the study of adsorption in the RPA (on RPBE's orbitals and structures) gives a (001)-oriented MoRu4Ga3 surface in I4/mmm (sites: 2) a RPA energy of atop CO relative to its most stable non-atop site of -0.31 eV.
the study of adsorption in the RPA (on RPBE's orbitals and structures) predicts that a (001)-oriented Ca2Pd3Au4 surface in Fmmm has a RPA energy of atop CO relative to its most stable non-atop site of -0.30 eV.
the study of adsorption in the RPA (on RPBE's orbitals and structures) gives the (100) surface of La3Mg3Ru2 in C2/m a RPA energy of atop CO relative to its most stable non-atop site of 0.00 eV.
the study of adsorption in the RPA (on RPBE's orbitals and structures) predicts that the (0001) surface of Nb4GaC3 in P63/mmc has a RPA energy of atop CO relative to its most stable non-atop site of 0.36 eV.
the study of adsorption in the RPA (on RPBE's orbitals and structures) gives a (20-1)-oriented MoRu2 surface in C2/m a RPA energy of atop CO relative to its most stable non-atop site of -0.15 eV.
the study of adsorption in the RPA (on RPBE's orbitals and structures) predicts that a (110)-oriented CsCl-type NiSi surface has a RPA energy of atop CO relative to its most stable non-atop site of -0.45 eV.
the study of adsorption in the RPA (on RPBE's orbitals and structures) gives a (010)-oriented LiRh2Zn3 surface in Cmmm a RPA energy of atop CO relative to its most stable non-atop site of -0.25 eV and a ΔE_RPA (top − best non-top site) for H adsorption of 0.39 eV.
the study of adsorption in the RPA (on RPBE's orbitals and structures) predicts that the (001) surface of D022 TaAl3 in I4/mmm (sites: 2) has a RPA energy of atop CO relative to its most stable non-atop site of -0.15 eV.